crystal  symmetry  method  elastic constant C44 [GPa]  Poisson's ratio from the Hill-averaged bulk and shear moduli  polycrystalline longitudinal sound velocity [km/s]  transverse elastic wave velocity in the polycrystal [km/s]  Debye temperature from elastic constants [K]
Hg5S2Se2Te  #119  Stillinger-Weber (force field)  23.22  0.348  3.120  1.506  166.3